With HSE06 on r2SCAN geometries, we obtain for an O atom (bonded to 4 In; 3.93 Å from the defect) at interstitial H (charge -1; as H on metal; nearest metals In at 1.7 Å, In at 2.0 Å, In at 3.0 Å, In at 3.3 Å and In at 3.4 Å) in amorphous In-Ga-O with In:Ga = 3:1 (remark: such values missed their lab check; a learned potential made the glass; usually not the lowest form at this charge) a ¹⁷O quadrupole coupling constant (C_Q) of -3.24 MHz.
With HSE06 on r2SCAN geometries, we obtain for an O atom (bonded to 2 Ga and 1 Zn; 3.28 Å from the defect) at an O vacancy (charge 0; the missing O was bonded to 1 In, 2 Ga and 1 Zn; nearest metals In at 1.6 Å, Ga at 1.7 Å, Ga at 2.3 Å, Zn at 2.8 Å and Ga at 3.4 Å) in amorphous multicomponent oxide with In, Ga and Zn cations in a mole ratio of 2:3:1 (remark: such values missed their lab check; a learned potential made the glass) a ¹⁷O quadrupole coupling constant (C_Q) of 5.73 MHz.
With LAK on r2SCAN geometries, we obtain for an O atom (neighbours Ga at 1.84 Å (which has 4 O), Ga at 1.84 Å (4 O), Ga at 1.96 Å (5 O); 2.37 Å from the defect) at an O vacancy (charge +2; the missing O was bonded to 3 Ga; nearest metals Ga at 2.1 Å, Ga at 2.3 Å, Ga at 2.7 Å, Ga at 2.7 Å and Ga at 3.8 Å) in amorphous In-Ga oxide (In:Ga = 1:5) (remark: such values missed their lab check; a learned potential made the glass) a ¹⁷O quadrupole coupling constant (C_Q) of 4.35 MHz and an EFG asymmetry parameter η of 0.43.
With DFT (r2SCAN), we obtain for an O atom (neighbours Ga at 1.81 Å (which has 4 O), Zn at 1.93 Å (4 O), Zn at 1.98 Å (5 O); 3.11 Å from the defect) at an O vacancy holding one H (charge -1; as H on metal; the missing O was bonded to 2 Ga and 1 Zn; nearest metals Zn at 1.7 Å, Ga at 1.9 Å, Zn at 2.5 Å, Zn at 3.0 Å and Ga at 3.1 Å) in amorphous Ga-Zn-O with Ga:Zn = 1:1 (remark: such values missed their lab check; a learned potential made the glass; metals trap two of the electrons; includes a lasting rearrangement of the glass) a ¹⁷O quadrupole coupling constant (C_Q) of 4.19 MHz and an EFG asymmetry parameter η of 0.45.
Calculations on an O atom (bonded to 1 In and 3 Zn; 3.65 Å from the defect) at an O vacancy with one H 2.3 Å away (charge -1; as H on metal; the missing O was bonded to 1 Ga and 3 Zn; the metals nearest to the vacant site are Ga at 1.5 Å, Zn at 1.7 Å, Zn at 1.7 Å, Zn at 2.6 Å and In at 3.4 Å) in amorphous multicomponent oxide with In, Ga and Zn cations in a mole ratio of 1:3:6 with HSE06 on r2SCAN geometries (remark: such values missed their lab check; a learned potential made the glass; metals trap two of the electrons, and in HSE06 such forms are almost never as stable as charge +1) yield a ¹⁷O quadrupole coupling constant (C_Q) of -2.38 MHz.
With DFT (r2SCAN), we obtain for an O atom (bonded to 1 In and 3 Zn; 3.98 Å from the defect) at interstitial H (charge +1; as a hydroxyl; nearest metals In at 2.6 Å, In at 2.6 Å, Ga at 2.6 Å, Ga at 2.7 Å and In at 3.0 Å) in amorphous multicomponent oxide with In, Ga and Zn cations in a mole ratio of 3:2:1 (remark: such values missed their lab check; a learned potential made the glass) a ¹⁷O quadrupole coupling constant (C_Q) of -1.94 MHz and an EFG asymmetry parameter η of 0.78.
Calculations on an O atom (bonded to 2 In and 1 Ga; 3.17 Å from the defect) at interstitial H (charge +1; as a hydroxyl; nearest metals In at 2.6 Å, In at 2.6 Å, In at 2.8 Å, Ga at 2.8 Å and Ga at 3.0 Å) in amorphous In-Ga oxide (In:Ga = 2:1) with HSE06 on r2SCAN geometries (remark: such values missed their lab check; a learned potential made the glass) yield a ¹⁷O quadrupole coupling constant (C_Q) of 5.68 MHz.
With HSE06 on r2SCAN geometries, we obtain for an O atom (bonded to 1 In and 3 Zn; 2.87 Å from the defect) at an O vacancy holding two H (charge +2; as one H on metal and a hydroxyl; the missing O was bonded to 1 Ga and 3 Zn; nearest metals Zn at 1.8 Å, Zn at 1.9 Å, Ga at 2.2 Å, Zn at 2.9 Å and Ga at 3.3 Å) in amorphous multicomponent oxide with In, Ga and Zn cations in a mole ratio of 1:3:2 (remark: such values missed their lab check; a learned potential made the glass) a ¹⁷O quadrupole coupling constant (C_Q) of 2.91 MHz.
Calculations on an O atom (bonded to 2 Ga and 1 Zn; 3.63 Å from the defect) at an O vacancy holding two H (charge 0; as two H on metals; the missing O was bonded to 2 In, 1 Ga and 1 Zn; nearest metals In at 2.0 Å, Ga at 2.3 Å, Zn at 2.6 Å, In at 2.6 Å and Zn at 3.5 Å) in low-density amorphous InGaZnO4 (4.75 g/cm³) with DFT (r2SCAN) (remark: such values missed their lab check; a learned potential made the glass; includes a lasting rearrangement of the glass) yield a ¹⁷O quadrupole coupling constant (C_Q) of 5.20 MHz and an EFG asymmetry parameter η of 0.77.
Calculations on an O atom (neighbours Ga at 1.83 Å (which has 4 O), Ga at 1.85 Å (4 O), Zn at 1.97 Å (4 O); 3.06 Å from the defect) at an O vacancy (charge +2; the missing O was bonded to 3 Ga; nearest metals Ga at 2.7 Å, Ga at 2.7 Å, Ga at 3.3 Å, Zn at 3.3 Å and Ga at 3.3 Å) in amorphous Ga-Zn-O with Ga:Zn = 2:1 with HSE06 on r2SCAN geometries (remark: such values missed their lab check; a learned potential made the glass) yield a ¹⁷O quadrupole coupling constant (C_Q) of 5.93 MHz and an EFG asymmetry parameter η of 0.63.
With HSE06 on r2SCAN geometries, we obtain for an O atom (neighbours Ga at 1.96 Å (which has 5 O), Ga at 1.98 Å (5 O), In at 2.23 Å (5 O), In at 2.29 Å (5 O); 3.21 Å from the defect) at interstitial H (charge -1; as H on metal; nearest metals Ga at 1.8 Å, In at 2.1 Å, In at 2.4 Å, In at 3.3 Å and Ga at 3.5 Å) in amorphous In-Ga oxide (In:Ga = 1:2) (remark: such values missed their lab check; a learned potential made the glass; usually not the lowest form at this charge; includes a lasting rearrangement of the glass) a ¹⁷O quadrupole coupling constant (C_Q) of -2.08 MHz and an EFG asymmetry parameter η of 0.25.
Calculations on an O atom (bonded to 2 Ga and 2 Zn; 3.90 Å from the defect) at interstitial H (charge +1; as a hydroxyl; nearest metals Zn at 2.5 Å, Ga at 2.5 Å, Zn at 2.5 Å, Zn at 2.6 Å and Zn at 2.7 Å) in amorphous Ga-Zn-O with Ga:Zn = 1:5 with HSE06 on r2SCAN geometries (remark: such values missed their lab check; a learned potential made the glass; the sign means little, as η is near 1) yield a ¹⁷O quadrupole coupling constant (C_Q) of 2.93 MHz.
Calculations on an O atom (bonded to 1 Ga and 2 Zn; 2.88 Å from the defect) at an O vacancy (charge 0; the missing O was bonded to 1 Ga and 3 Zn; nearest metals Ga at 1.6 Å, Zn at 1.7 Å, Zn at 1.9 Å, Zn at 2.4 Å and Zn at 3.4 Å) in amorphous In-Ga-Zn oxide (In:Ga:Zn = 2:1:3) with HSE06 on r2SCAN geometries (remark: such values missed their lab check; a learned potential made the glass) yield a ¹⁷O quadrupole coupling constant (C_Q) of 4.84 MHz.
Calculations on an O atom (bonded to 3 Ga at 1.81 to 1.92 Å) in amorphous Ga-Zn-O with Ga:Zn = 5:1 (defect-free, quenched sample 7) with r2SCAN with semicore states (remark: such values missed their lab check; a learned potential made the glass) yield a ¹⁷O quadrupole coupling constant (C_Q) of 4.83 MHz.
With HSE06 on r2SCAN geometries, we obtain for an O atom (bonded to 1 In and 2 Ga; 2.44 Å from the defect) at an O vacancy holding one H (charge +1; as H on metal; the missing O was bonded to 2 Ga and 1 Zn; nearest metals Ga at 1.7 Å, Ga at 2.2 Å, Zn at 2.7 Å, Ga at 2.9 Å and Ga at 3.5 Å) in amorphous multicomponent oxide with In, Ga and Zn cations in a mole ratio of 1:4:1 (remark: such values missed their lab check; a learned potential made the glass) a ¹⁷O quadrupole coupling constant (C_Q) of 5.06 MHz.
With HSE06 on r2SCAN geometries, we obtain for an O atom (bonded to 3 In; 2.77 Å from the defect) at an O vacancy (charge +2; the missing O was bonded to 2 In and 1 Zn; nearest metals In at 2.4 Å, Zn at 2.6 Å, In at 2.8 Å, In at 3.0 Å and In at 3.1 Å) in amorphous In-Zn-O with In:Zn = 2:1 (remark: such values missed their lab check; a learned potential made the glass) a ¹⁷O quadrupole coupling constant (C_Q) of 3.37 MHz.